Relaxed structures from a DFT study of interstitial Ti in GaAs (F-43m)

They can include metastable forms and reference structures, such as a clean host or a free molecule. Learned potentials proposed many of the starting structures, and made any amorphous part.

A periodic cell (As108Ga108Ti, charge +1, net moment 3 μB), relaxed in HSE06:
217
Lattice="0 0 -17.0037 17.0042 0 0 0 -17.0043 0" pbc="T T T"
Ga 2.838 -14.174 -17
Ga 8.504 -14.172 -17.002
Ga 14.169 -14.172 -16.999
Ga -0.001 -11.337 -17
Ga 5.672 -11.34 -17
Ga 11.332 -11.337 -16.998
Ga 2.835 -8.502 -17
Ga 8.508 -8.504 -16.998
Ga 14.168 -8.5 -17
Ga 5.67 -5.667 -16.999
Ga 17.002 -5.665 -17
Ga 2.834 -2.829 -16.998
Ga 0.001 -0.006 -16.998
Ga 5.67 -0.002 -17.002
As 1.417 -15.588 -15.587
As 7.086 -15.589 -15.587
As 12.752 -15.588 -15.586
As 4.252 -12.755 -15.586
As 9.919 -12.755 -15.587
As 15.587 -12.754 -15.588
As 1.417 -9.919 -15.587
As 7.086 -9.919 -15.587
As 12.752 -9.919 -15.587
As 4.252 -7.084 -15.588
As 9.919 -7.083 -15.587
As 15.586 -7.084 -15.586
As 1.417 -4.25 -15.587
As 7.086 -4.25 -15.586
As 12.752 -4.25 -15.588
As 4.253 -1.417 -15.587
As 9.919 -1.417 -15.587
As 15.585 -1.417 -15.587
Ga 5.67 -14.172 -14.173
Ga 11.335 -14.172 -14.17
Ga 17.002 -14.174 -14.173
Ga 2.835 -11.337 -14.173
Ga 8.508 -11.337 -14.174
Ga 14.168 -11.34 -14.173
Ga -0.001 -8.501 -14.173
Ga 5.672 -8.5 -14.173
Ga 11.331 -8.503 -14.175
Ga 2.837 -5.665 -14.173
Ga 8.504 -5.667 -14.17
Ga 14.169 -5.666 -14.174
Ga 0.001 -2.829 -14.175
Ga 5.67 -2.833 -14.17
Ga 11.336 -2.834 -14.17
Ga 2.834 -0.006 -14.174
Ga 8.503 -0.001 -14.17
Ga 14.169 -0.001 -14.17
As 4.255 -15.597 -12.762
As 9.92 -15.588 -12.754
As 15.587 -15.589 -12.755
As 1.415 -12.752 -12.757
As 7.095 -12.757 -12.762
As 12.751 -12.753 -12.755
As 4.25 -9.917 -12.757
As 9.919 -9.919 -12.754
As 15.588 -9.922 -12.757
As 1.42 -7.086 -12.757
As 7.087 -7.085 -12.755
As 12.743 -7.081 -12.763
As 4.251 -4.249 -12.755
As 9.918 -4.25 -12.754
As 15.583 -4.241 -12.763
As 1.417 -1.417 -12.754
As 7.086 -1.418 -12.754
As 12.752 -1.416 -12.754
Ga 2.817 -14.198 -11.363
Ga 5.696 -11.32 -11.363
Ga 14.143 -8.52 -11.364
Ga 0.017 -5.64 -11.364
Ga 8.507 -14.172 -11.337
Ga 14.162 -14.179 -11.344
Ga 11.333 -11.339 -11.339
Ga 16.992 -11.35 -11.339
Ga 2.848 -8.49 -11.339
Ga 8.506 -8.5 -11.339
Ga 5.677 -5.659 -11.344
Ga 11.332 -5.667 -11.337
Ga 2.837 -2.831 -11.339
Ga 8.503 -2.833 -11.337
Ga 14.169 -2.83 -11.337
Ga 5.67 -0.004 -11.337
Ga 11.335 -0.001 -11.337
Ga 17.002 -0.004 -11.339
As 4.316 -12.818 -9.982
As 15.522 -7.02 -9.984
As 1.414 -15.592 -9.917
As 7.095 -15.597 -9.922
As 12.751 -15.589 -9.919
As 9.918 -12.754 -9.92
As 15.58 -12.761 -9.927
As 1.416 -9.919 -9.935
As 7.09 -9.916 -9.917
As 12.749 -9.922 -9.918
As 4.259 -7.077 -9.927
As 9.92 -7.084 -9.92
As 1.42 -4.246 -9.918
As 7.087 -4.249 -9.919
As 12.743 -4.241 -9.923
As 4.252 -1.416 -9.92
As 9.919 -1.417 -9.921
As 15.586 -1.418 -9.92
Ga 2.936 -11.437 -8.605
Ga 16.902 -8.399 -8.604
Ga 5.696 -14.198 -8.483
Ga 11.333 -14.174 -8.504
Ga 16.992 -14.173 -8.514
Ga 14.167 -11.35 -8.515
Ga 8.506 -11.337 -8.502
Ga 5.671 -8.49 -8.514
Ga 11.333 -8.502 -8.503
Ga 2.848 -5.664 -8.515
Ga 8.506 -5.665 -8.504
Ga 14.142 -5.64 -8.484
Ga -0.001 -2.831 -8.503
Ga 5.672 -2.831 -8.504
Ga 11.331 -2.829 -8.501
Ga 2.835 -0.004 -8.502
Ga 8.508 -0.006 -8.5
Ga 14.168 -0.004 -8.504
As 4.25 -15.592 -7.082
As 9.919 -15.588 -7.085
As 15.589 -15.592 -7.088
As 1.416 -12.767 -7.086
As 7.09 -12.752 -7.082
As 12.749 -12.752 -7.087
Ti 1.415 -9.918 -7.087
As 4.265 -9.918 -7.085
As 9.919 -9.919 -7.085
As 15.571 -9.919 -7.086
As 1.417 -7.069 -7.085
As 7.09 -7.087 -7.088
As 12.749 -7.087 -7.082
As 9.919 -4.25 -7.085
As 4.25 -4.246 -7.087
As 15.588 -4.246 -7.082
As 1.417 -1.417 -7.085
As 7.086 -1.417 -7.085
As 12.752 -1.417 -7.085
Ga 2.847 -14.173 -5.655
Ga 8.506 -14.174 -5.664
Ga 14.143 -14.198 -5.684
Ga 5.671 -11.349 -5.655
Ga 11.333 -11.337 -5.667
Ga 8.506 -8.502 -5.667
Ga 14.167 -8.49 -5.654
Ga 11.333 -5.665 -5.665
Ga 16.991 -5.665 -5.654
Ga 5.696 -5.641 -5.684
Ga 2.835 -2.831 -5.667
Ga 8.508 -2.829 -5.668
Ga 14.168 -2.831 -5.665
Ga -0.001 -0.004 -5.667
Ga 5.671 -0.004 -5.664
Ga 11.332 -0.005 -5.668
Ga 16.901 -11.437 -5.566
Ga 2.935 -8.398 -5.566
As 1.42 -15.592 -4.252
As 7.087 -15.59 -4.25
As 7.09 -9.922 -4.252
As 12.749 -9.917 -4.252
As 1.415 -4.246 -4.252
As 12.751 -4.249 -4.251
As 12.744 -15.597 -4.247
As 4.259 -12.761 -4.243
As 9.92 -12.755 -4.25
As 15.524 -12.818 -4.186
As 1.416 -9.918 -4.237
As 9.919 -7.084 -4.25
As 15.579 -7.077 -4.243
As 4.316 -7.022 -4.186
As 7.095 -4.241 -4.247
As 4.252 -1.418 -4.25
As 9.919 -1.417 -4.249
As 15.587 -1.416 -4.25
Ga 0.018 -14.199 -2.805
Ga 5.677 -14.18 -2.825
Ga 11.333 -14.173 -2.832
Ga 2.847 -11.349 -2.831
Ga 8.506 -11.34 -2.83
Ga 14.143 -11.32 -2.806
Ga 5.697 -8.521 -2.805
Ga 11.333 -8.5 -2.83
Ga 16.991 -8.489 -2.831
Ga 8.507 -5.667 -2.832
Ga 14.161 -5.659 -2.825
Ga 2.818 -5.641 -2.806
Ga 5.67 -2.831 -2.832
Ga 11.335 -2.833 -2.832
Ga 17.002 -2.831 -2.83
Ga 2.838 -0.004 -2.83
Ga 8.504 -0.002 -2.832
Ga 14.169 -0.004 -2.832
As 4.252 -15.59 -1.415
As 9.919 -15.589 -1.416
As 15.584 -15.597 -1.407
As 1.42 -12.752 -1.412
As 7.087 -12.754 -1.415
As 12.744 -12.757 -1.407
As 4.25 -9.922 -1.412
As 9.919 -9.919 -1.416
As 15.589 -9.916 -1.413
As 1.414 -7.087 -1.413
As 7.095 -7.082 -1.407
As 12.751 -7.085 -1.415
As 4.255 -4.241 -1.407
As 9.92 -4.25 -1.416
As 15.587 -4.249 -1.415
As 1.417 -1.417 -1.416
As 7.086 -1.416 -1.416
As 12.752 -1.418 -1.416
Ga 11.335 -5.667 0.001
Ga 8.503 -2.834 0.001
Ga 14.169 -2.833 0.001
Ga 11.336 -0.001 0.001

A periodic cell (As108Ga108Ti, charge +2, net moment 2 μB), relaxed in HSE06:
217
Lattice="0 0 -17.0037 17.0042 0 0 0 -17.0043 0" pbc="T T T"
Ga 2.84 -14.176 -16.997
Ga 8.507 -14.174 -17.002
Ga 14.169 -14.174 -16.998
Ga -0.001 -11.337 -16.995
Ga 5.674 -11.342 -16.997
Ga 11.333 -11.336 -17
Ga 2.835 -8.501 -16.995
Ga 8.508 -8.504 -16.996
Ga 14.166 -8.498 -16.998
Ga 5.672 -5.667 -16.998
Ga 11.334 -5.666 -17.001
Ga 17 -5.663 -16.998
Ga 2.834 -2.831 -17
Ga 14.168 -2.831 -17.001
Ga 0.002 -0.006 -16.996
Ga 5.672 -0.004 -17.002
As 1.417 -15.587 -15.585
As 7.088 -15.59 -15.589
As 12.753 -15.589 -15.587
As 4.253 -12.755 -15.584
As 9.923 -12.756 -15.59
As 15.586 -12.754 -15.587
As 1.417 -9.919 -15.585
As 7.085 -9.919 -15.584
As 12.753 -9.92 -15.585
As 4.252 -7.084 -15.587
As 9.919 -7.084 -15.587
As 15.586 -7.084 -15.586
As 1.417 -4.251 -15.585
As 7.087 -4.25 -15.587
As 12.751 -4.249 -15.588
As 4.254 -1.421 -15.59
As 9.92 -1.418 -15.588
As 15.586 -1.417 -15.587
Ga 5.673 -14.175 -14.177
Ga 11.336 -14.174 -14.173
Ga 17 -14.173 -14.171
Ga 2.836 -11.338 -14.175
Ga 8.514 -11.336 -14.18
Ga 14.168 -11.342 -14.171
Ga -0.001 -8.501 -14.175
Ga 5.671 -8.497 -14.171
Ga 11.33 -8.503 -14.175
Ga 2.84 -5.666 -14.171
Ga 8.505 -5.667 -14.172
Ga 14.168 -5.665 -14.176
Ga 0.001 -2.827 -14.175
Ga 5.672 -2.834 -14.173
Ga 11.336 -2.833 -14.171
Ga 2.834 -0.011 -14.18
Ga 8.505 -0.002 -14.171
Ga 14.169 -0.002 -14.172
As 4.259 -15.606 -12.771
As 9.922 -15.59 -12.756
As 15.586 -15.589 -12.755
As 7.104 -12.761 -12.771
As 12.749 -12.753 -12.756
As 1.416 -12.748 -12.754
As 4.246 -9.918 -12.754
As 9.917 -9.918 -12.752
As 15.593 -9.921 -12.754
As 1.419 -7.091 -12.754
As 7.087 -7.084 -12.755
As 12.741 -7.079 -12.765
As 4.251 -4.247 -12.756
As 9.918 -4.25 -12.755
As 15.581 -4.239 -12.765
As 1.416 -1.415 -12.752
As 7.088 -1.42 -12.756
As 12.752 -1.416 -12.755
Ga 2.812 -14.217 -11.382
Ga 14.155 -14.185 -11.35
Ga 5.715 -11.314 -11.382
Ga 14.135 -8.523 -11.371
Ga 5.683 -5.653 -11.35
Ga 0.021 -5.633 -11.371
Ga 8.511 -14.175 -11.339
Ga 16.987 -11.353 -11.335
Ga 11.33 -11.341 -11.34
Ga 2.851 -8.485 -11.335
Ga 8.504 -8.497 -11.338
Ga 11.331 -5.666 -11.339
Ga 2.839 -2.828 -11.34
Ga 8.505 -2.833 -11.338
Ga 14.168 -2.829 -11.339
Ga 5.673 -0.008 -11.339
Ga 11.335 -0.003 -11.338
Ga 16.999 -0.002 -11.337
As 4.359 -12.861 -10.024
As 15.514 -7.012 -9.999
As 1.416 -15.588 -9.913
As 7.104 -15.606 -9.926
As 12.75 -15.59 -9.919
As 9.918 -12.754 -9.92
As 15.574 -12.763 -9.93
As 1.432 -9.934 -9.896
As 7.086 -9.918 -9.913
As 12.745 -9.919 -9.918
As 4.261 -7.072 -9.93
As 9.919 -7.084 -9.92
As 1.417 -4.243 -9.918
As 7.088 -4.247 -9.919
As 12.742 -4.24 -9.926
As 4.252 -1.416 -9.92
As 9.922 -1.42 -9.921
As 15.586 -1.417 -9.92
Ga 2.992 -11.493 -8.663
Ga 16.874 -8.373 -8.593
Ga 5.715 -14.217 -8.476
Ga 11.331 -14.175 -8.506
Ga 16.988 -14.168 -8.519
Ga 14.153 -11.36 -8.527
Ga 8.508 -11.338 -8.503
Ga 5.666 -8.486 -8.519
Ga 11.328 -8.501 -8.502
Ga 2.858 -5.651 -8.527
Ga 8.503 -5.667 -8.507
Ga 14.138 -5.636 -8.484
Ga -0.001 -2.826 -8.502
Ga 5.673 -2.829 -8.506
Ga 11.332 -2.83 -8.5
Ga 2.836 -0.006 -8.503
Ga 8.513 -0.011 -8.5
Ga 14.169 -0.001 -8.507
As 4.246 -15.589 -7.082
As 9.918 -15.587 -7.084
As 15.594 -15.587 -7.087
As 12.746 -12.751 -7.085
As 1.432 -12.727 -7.099
As 7.087 -12.748 -7.082
Ti 1.431 -9.933 -7.1
As 4.225 -9.934 -7.099
As 9.918 -9.919 -7.085
As 15.569 -9.92 -7.085
As 1.418 -7.067 -7.085
As 7.085 -7.092 -7.087
As 12.747 -7.086 -7.085
As 9.917 -4.252 -7.086
As 4.249 -4.244 -7.085
As 15.588 -4.245 -7.085
As 1.417 -1.416 -7.085
As 7.085 -1.416 -7.084
As 12.754 -1.415 -7.086
Ga 8.505 -14.173 -5.661
Ga 14.137 -14.205 -5.689
Ga 11.329 -11.337 -5.666
Ga 8.507 -8.502 -5.667
Ga 11.331 -5.664 -5.663
Ga 5.703 -5.635 -5.689
Ga 2.835 -2.827 -5.666
Ga 8.508 -2.828 -5.668
Ga 14.166 -2.829 -5.663
Ga 0 -0.005 -5.667
Ga 5.671 -0.003 -5.661
Ga 11.33 -0.006 -5.668
Ga 2.851 -14.168 -5.65
Ga 5.667 -11.354 -5.65
Ga 14.156 -8.477 -5.642
Ga 16.979 -5.653 -5.642
Ga 16.875 -11.425 -5.537
Ga 2.923 -8.373 -5.537
As 1.42 -15.589 -4.256
As 7.087 -9.922 -4.256
As 12.748 -9.919 -4.252
As 9.918 -7.085 -4.251
As 1.417 -4.246 -4.252
As 12.749 -4.247 -4.251
As 15.587 -1.416 -4.251
As 7.088 -15.591 -4.249
As 12.743 -15.599 -4.246
As 4.263 -12.765 -4.237
As 9.92 -12.755 -4.249
As 15.517 -12.834 -4.178
As 1.418 -9.921 -4.232
As 15.573 -7.071 -4.237
As 4.331 -7.015 -4.178
As 7.097 -4.241 -4.246
As 4.253 -1.418 -4.249
As 9.919 -1.417 -4.25
Ga 0.024 -14.206 -2.798
Ga 5.684 -14.186 -2.817
Ga 11.332 -14.174 -2.831
Ga 2.86 -11.362 -2.815
Ga 8.505 -11.343 -2.831
Ga 14.14 -11.319 -2.803
Ga 5.704 -8.526 -2.798
Ga 11.331 -8.498 -2.829
Ga 16.979 -8.477 -2.819
Ga 8.508 -5.666 -2.831
Ga 14.153 -5.651 -2.816
Ga 2.817 -5.638 -2.803
Ga 5.672 -2.83 -2.831
Ga 11.334 -2.832 -2.831
Ga 17 -2.829 -2.829
Ga 2.841 -0.002 -2.831
Ga 8.506 -0.003 -2.831
Ga 14.169 -0.006 -2.831
As 4.252 -15.591 -1.413
As 9.92 -15.59 -1.416
As 15.583 -15.599 -1.406
As 1.418 -12.752 -1.408
As 7.089 -12.754 -1.413
As 12.744 -12.759 -1.407
As 4.25 -9.92 -1.408
As 9.918 -9.92 -1.417
As 15.588 -9.919 -1.411
As 1.417 -7.086 -1.411
As 7.097 -7.081 -1.405
As 12.749 -7.085 -1.413
As 4.257 -4.242 -1.407
As 9.92 -4.25 -1.416
As 15.587 -4.247 -1.413
As 1.418 -1.415 -1.417
As 7.088 -1.417 -1.416
As 12.752 -1.418 -1.416
Ga 8.504 -2.834 0.001
Ga 11.336 -0.002 0.001

A periodic cell (As108Ga108Ti, charge +1, net moment 3 μB), relaxed in HSE06:
217
Lattice="0 0 -17.0037 17.0042 0 0 0 -17.0043 0" pbc="T T T"
Ga 2.838 -14.174 -17
Ga 14.169 -14.173 -17
Ga 0 -11.338 -17
Ga 5.672 -11.341 -17
Ga 11.332 -11.337 -16.999
Ga 2.835 -8.502 -17
Ga 8.508 -8.504 -16.998
Ga 14.168 -8.5 -17
Ga 5.671 -5.667 -17
Ga 17.002 -5.666 -17
Ga 2.835 -2.83 -16.998
Ga 0.002 -0.006 -16.998
As 1.418 -15.589 -15.587
As 7.087 -15.589 -15.587
As 12.752 -15.589 -15.586
As 4.253 -12.755 -15.586
As 9.92 -12.756 -15.587
As 15.587 -12.755 -15.588
As 1.417 -9.92 -15.587
As 7.087 -9.92 -15.587
As 12.752 -9.92 -15.587
As 4.253 -7.085 -15.588
As 9.919 -7.084 -15.587
As 15.586 -7.085 -15.586
As 1.417 -4.25 -15.587
As 7.087 -4.25 -15.586
As 12.752 -4.25 -15.588
As 4.253 -1.418 -15.587
As 9.919 -1.417 -15.587
As 15.586 -1.417 -15.587
Ga 5.671 -14.173 -14.173
Ga 11.336 -14.173 -14.171
Ga 17.002 -14.174 -14.173
Ga 2.836 -11.338 -14.173
Ga 8.508 -11.337 -14.175
Ga 14.168 -11.34 -14.173
Ga 0 -8.502 -14.173
Ga 5.672 -8.5 -14.173
Ga 11.332 -8.504 -14.175
Ga 2.838 -5.666 -14.173
Ga 8.504 -5.667 -14.171
Ga 14.169 -5.667 -14.174
Ga 0.001 -2.83 -14.175
Ga 5.671 -2.834 -14.171
Ga 11.336 -2.834 -14.17
Ga 2.835 -0.006 -14.175
Ga 8.504 -0.002 -14.17
Ga 14.169 -0.002 -14.171
As 4.256 -15.598 -12.763
As 9.92 -15.589 -12.754
As 15.587 -15.59 -12.755
As 1.415 -12.753 -12.758
As 7.095 -12.758 -12.763
As 12.751 -12.754 -12.755
As 4.25 -9.917 -12.758
As 9.919 -9.92 -12.754
As 15.589 -9.923 -12.758
As 1.42 -7.087 -12.758
As 7.088 -7.085 -12.755
As 12.743 -7.081 -12.763
As 9.918 -4.25 -12.755
As 4.252 -4.249 -12.755
As 15.583 -4.241 -12.763
As 1.417 -1.417 -12.754
As 7.087 -1.418 -12.754
As 12.752 -1.417 -12.755
Ga 2.817 -14.199 -11.363
Ga 5.696 -11.32 -11.363
Ga 14.143 -8.52 -11.364
Ga 0.018 -5.641 -11.364
Ga 8.507 -14.173 -11.337
Ga 14.162 -14.18 -11.345
Ga 16.992 -11.35 -11.339
Ga 11.333 -11.34 -11.339
Ga 2.848 -8.49 -11.339
Ga 8.506 -8.5 -11.339
Ga 5.678 -5.66 -11.345
Ga 11.333 -5.667 -11.338
Ga 2.838 -2.832 -11.339
Ga 8.504 -2.834 -11.338
Ga 14.169 -2.831 -11.338
Ga 5.671 -0.005 -11.337
Ga 11.336 -0.002 -11.337
Ga 17.002 -0.004 -11.339
As 4.316 -12.819 -9.983
As 15.523 -7.021 -9.984
As 1.414 -15.592 -9.918
As 7.095 -15.598 -9.923
As 12.751 -15.59 -9.92
As 9.919 -12.755 -9.92
As 15.58 -12.762 -9.927
As 1.417 -9.919 -9.934
As 7.09 -9.917 -9.918
As 12.749 -9.923 -9.918
As 4.259 -7.078 -9.927
As 9.92 -7.085 -9.92
As 1.42 -4.247 -9.918
As 7.088 -4.249 -9.92
As 12.743 -4.241 -9.924
As 4.253 -1.417 -9.92
As 9.919 -1.417 -9.921
As 15.587 -1.419 -9.92
Ga 2.936 -11.438 -8.605
Ga 16.902 -8.4 -8.604
Ga 5.696 -14.199 -8.483
Ga 11.334 -14.174 -8.504
Ga 16.992 -14.174 -8.515
Ga 14.167 -11.351 -8.515
Ga 8.506 -11.338 -8.503
Ga 5.672 -8.49 -8.515
Ga 11.333 -8.502 -8.503
Ga 2.848 -5.666 -8.515
Ga 8.506 -5.666 -8.505
Ga 14.143 -5.641 -8.485
Ga 0 -2.832 -8.503
Ga 5.672 -2.832 -8.505
Ga 11.331 -2.83 -8.501
Ga 2.836 -0.004 -8.503
Ga 8.508 -0.006 -8.501
Ga 14.168 -0.004 -8.505
As 4.25 -15.593 -7.082
As 9.919 -15.589 -7.085
As 15.589 -15.592 -7.088
As 1.417 -12.768 -7.086
As 7.09 -12.752 -7.082
As 12.749 -12.753 -7.088
Ti 1.416 -9.918 -7.087
As 4.266 -9.919 -7.086
As 9.919 -9.92 -7.085
As 15.572 -9.919 -7.086
As 1.417 -7.07 -7.086
As 7.09 -7.087 -7.088
As 12.749 -7.087 -7.082
As 9.919 -4.25 -7.085
As 4.25 -4.247 -7.088
As 15.589 -4.247 -7.082
As 1.417 -1.418 -7.085
As 7.087 -1.418 -7.085
As 12.752 -1.417 -7.085
Ga 2.847 -14.174 -5.655
Ga 8.506 -14.174 -5.664
Ga 14.144 -14.199 -5.685
Ga 5.671 -11.35 -5.655
Ga 11.333 -11.338 -5.667
Ga 8.506 -8.502 -5.667
Ga 14.168 -8.49 -5.655
Ga 11.333 -5.666 -5.665
Ga 16.992 -5.666 -5.654
Ga 5.696 -5.642 -5.685
Ga 2.835 -2.831 -5.667
Ga 8.508 -2.83 -5.668
Ga 14.168 -2.831 -5.665
Ga 0 -0.004 -5.667
Ga 5.672 -0.004 -5.664
Ga 11.332 -0.006 -5.668
Ga 16.902 -11.438 -5.567
Ga 2.936 -8.4 -5.566
As 1.421 -15.593 -4.252
As 7.088 -15.59 -4.25
As 9.921 -12.755 -4.25
As 7.09 -9.923 -4.253
As 12.749 -9.917 -4.252
As 9.919 -7.085 -4.25
As 1.415 -4.247 -4.252
As 12.751 -4.249 -4.251
As 4.253 -1.419 -4.25
As 15.587 -1.417 -4.25
As 12.744 -15.598 -4.247
As 4.259 -12.762 -4.244
As 15.524 -12.818 -4.187
As 1.417 -9.919 -4.237
As 15.58 -7.078 -4.244
As 4.316 -7.022 -4.186
As 7.095 -4.242 -4.247
As 9.92 -1.418 -4.249
Ga 0.019 -14.199 -2.806
Ga 5.678 -14.18 -2.825
Ga 11.333 -14.173 -2.832
Ga 2.848 -11.35 -2.831
Ga 8.506 -11.341 -2.831
Ga 14.144 -11.32 -2.806
Ga 5.697 -8.521 -2.806
Ga 11.333 -8.5 -2.83
Ga 16.992 -8.49 -2.831
Ga 8.507 -5.668 -2.832
Ga 14.162 -5.66 -2.825
Ga 2.818 -5.642 -2.806
Ga 5.671 -2.831 -2.832
Ga 11.336 -2.834 -2.832
Ga 17.002 -2.832 -2.83
Ga 2.838 -0.005 -2.831
Ga 8.504 -0.002 -2.832
Ga 14.169 -0.005 -2.832
As 4.252 -15.59 -1.415
As 9.919 -15.589 -1.416
As 15.584 -15.598 -1.407
As 1.421 -12.752 -1.412
As 7.088 -12.755 -1.415
As 12.744 -12.758 -1.407
As 4.25 -9.923 -1.412
As 9.92 -9.92 -1.416
As 15.589 -9.917 -1.413
As 1.414 -7.087 -1.413
As 7.095 -7.082 -1.407
As 12.751 -7.085 -1.415
As 9.92 -4.25 -1.416
As 4.255 -4.242 -1.407
As 15.587 -4.249 -1.415
As 1.418 -1.418 -1.416
As 7.087 -1.417 -1.416
As 12.752 -1.418 -1.416
Ga 8.504 -14.173 0.001
Ga 11.335 -5.667 0.001
Ga 8.504 -2.834 0.001
Ga 14.169 -2.834 0.001
Ga 5.671 -0.002 0.001
Ga 11.336 -0.002 0.001
